DFT results

Q: What does r2SCAN give for TaCo2Ni (P4/mmm)?
A: The rigidity modulus is 139 GPa, the E is 353 GPa, the lateral contraction ratio ν is 0.27, the calculated density is 12.5 g/cm^3, the B is 251 GPa and the universal anisotropy is 0.42.

Task: estimate the r2SCAN result for AgGaGeS4 (P1).
Answer: DOS effective mass md* of the conduction band 0.44 mₑ, CB effective density of states at 300 K 7.4e+18 cm^-3, gap to the next-higher conduction band 0.07 eV, mh 4.2 mₑ, mdh* 7.2 mₑ and effective density of states in the valence band at 300 K 4.9e+20 cm^-3

Task: estimate the r2SCAN+rVV10 result for AgRh2F12 (P-1).
Answer: average volume of silver atoms by Bader partitioning 14.9 Å^3, average volume of rhodium atoms by Bader partitioning 9.5 Å^3 and average volume of fluorine atoms by Bader partitioning 13.5 Å^3

Task: estimate the r2SCAN+rVV10 shifted to the HSE06 gap result for CaHgGa2Cl8 (R-3).
Answer: refractive index extrapolated to infinite wavelength 1.80, optical dielectric constant 3.25, optical constant n at 589 nm 1.84, long-wavelength birefringence 0.025, optical anisotropy Δn (589 nm) 0.028 and V-number 30

Task: estimate the r2SCAN result for BaSrCuSi3 (Fmmm).
Answer: αs (opaque sample) 59 %, visible transmittance T_vis at a film thickness of 10 nm 34 %, hyperbolic spectral bandwidth Δ(ħω) 0.00 eV and average interband ε₂ between 800 and 2500 nm 15

Task: estimate the r2SCAN+rVV10 result for C12H10CoN2O6 (C2/c).
Answer: absolute value of the nuclear quadrupole coupling constant of cobalt 111 MHz and highest Co NQR frequency 22.8 MHz

Q: What does r2SCAN give for La8Si5Bi (I-4)?
A: The ΔEf is -0.8 eV per atom.

Task: estimate the r2SCAN result for VRh5Zn2 (I4/mmm).
Answer: reflectivity at 450 nm 72 %, reflectivity at 550 nm 70 %, reflectivity at 633 nm 69 % and reflectivity at 650 nm 70 %